{"compound": "(010)-oriented Cd₅Se₃Te₂ surface", "space_group": "R3m", "system": "6.6 Å film", "method": "AM05", "ionization potential [eV]": 5.36}
{"compound": "(11-20)-oriented CsPbTlBr₆ surface", "space_group": "P312", "system": "3.8 Å film", "method": "PBEsol+D3(BJ)", "ionization potential [eV]": 6.34}
{"compound": "(010)-oriented Cu₂CdGeS₃Se surface", "space_group": "Cm", "system": "3.9 Å film", "method": "GGA-PBEsol", "ionization potential [eV]": 5.77}
{"compound": "(10-10)-oriented KCoCl₃ surface", "space_group": "P6₃/mmc", "system": "5.9 Å film", "method": "SCAN+rVV10", "ionization potential [eV]": 5.78}
{"compound": "(010)-oriented Mg₂Cd₂S₃Se surface", "space_group": "Cm", "system": "8.2 Å film", "method": "r²SCAN", "ionization potential [eV]": 6.38}
{"compound": "Pt₂SSe₃", "system": "sheet", "method": "GGA-PBEsol", "ionization potential [eV]": 5.85}
{"compound": "SrAl2TiO6", "space_group": "C2/c", "system": "(001) surface, 8.3 Å film", "method": "TM", "ionization potential [eV]": 5.89}
{"compound": "(11-20)-oriented Ca₂BiSb surface", "space_group": "R3m", "system": "4.9 Å film", "method": "HSE", "ionization potential [eV]": 4.16}
{"compound": "(010)-oriented Ga₂Si₂O₇ surface", "space_group": "P2₁/c", "system": "9.4 Å film", "method": "BEEF-vdW", "ionization potential [eV]": 8.02}
{"compound": "(010)-oriented Pb₂CdSSe₂ surface", "space_group": "Imm2", "system": "8.9 Å film", "method": "GGA-PBEsol", "ionization potential [eV]": 4.42}
{"compound": "(11-20)-oriented CsRbAuCl surface", "space_group": "R3m", "system": "7.2 Å film", "method": "r²SCAN+D3(BJ)", "ionization potential [eV]": 4.64}
{"compound": "(11-20)-oriented Pb₄SnSSe₄ surface", "space_group": "R3m", "system": "8.5 Å film", "method": "revTPSS", "ionization potential [eV]": 4.49}
{"compound": "(001)-oriented NiWO₄ surface", "space_group": "P2₁/c", "system": "5.0 Å film", "method": "r²SCAN", "ionization potential [eV]": 6.99}
{"compound": "(100)-oriented orthorhombic CaPbO₃ surface", "system": "11.8 Å film", "method": "HISS", "ionization potential [eV]": 7.47}
{"compound": "K₂CuCoH₆", "system": "(11-20) film, about 11 Å thick (on the ordered crystal's own axes)", "method": "r²SCAN", "ionization potential [eV]": 3.02}
{"compound": "(010)-oriented CdSnAsSb surface", "space_group": "Cc", "system": "9.0 Å film", "method": "r²SCAN+D3(BJ)-ATM", "ionization potential [eV]": 5.00}